When HfLiON in P4/mmm is calculated with DFT-r2SCAN, the CBM effective mass is 0.10 mₑ.
We ran HSE06 with spin-orbit coupling where it matters on AlMgTe<sub>2</sub>Br in P3m1 and found that its CBM effective mass is 0.40 mₑ.
When Mo2SBr2 in Cmcm is calculated with r²SCAN+rVV10, the CBM effective mass is 1.39 mₑ.
When V<sub>2</sub>SnBaO<sub>8</sub> in C2/m is calculated with DFT-r2SCAN, the CBM effective mass is 3.06 mₑ.
We ran DFT-r2SCAN on Ba2BiScO6 in Fm-3m and found that its CBM effective mass is 0.56 mₑ.
When ZnCdP<sub>2</sub>S<sub>6</sub> in R3 is calculated with r²SCAN+rVV10, the CBM effective mass is 0.33 mₑ.
When double perovskite barium yttrium niobate is calculated with DFT-r2SCAN, the CBM effective mass is 0.78 mₑ.
When KCaICl2 in Cmcm is calculated with r²SCAN+rVV10, the CBM effective mass is 1.05 mₑ.
When sodium yttrium sulfide (NaYS<sub>2</sub>) in R-3m is calculated with DFT-r2SCAN, the CBM effective mass is 0.57 mₑ.
We ran DFT-r2SCAN on ScMg<sub>2</sub>O<sub>2</sub>N in I4/mmm and found that its CBM effective mass is 0.30 mₑ.
When CaSr<sub>4</sub>BaO<sub>6</sub> in Pmmm is calculated with DFT-r2SCAN, the CBM effective mass is 0.57 mₑ.
When NaMgAs in Pnma is calculated with DFT-r2SCAN, the CBM effective mass is 0.14 mₑ.